Q: What does r²SCAN+rVV10 give for an anatase TiO2 supercell of 24 formula units with 2 Ti replaced by In and 1 O vacancy (lowest in energy of the configurations tested, no applied stress, space group Pm) (remark: not checked against measurements)?
A: The average distance from In to its bonded neighbors is 2.092 Å, the ECN of In is 5.2, the average distance from Ti to its bonded neighbors is 1.941 Å and the ECN of Ti is 5.8.